[PET-OMat-S (machine-learned potential)] Sc₄MgCdS₈ (space group F-43m, no. 216): volume = 22.3 Å³/atom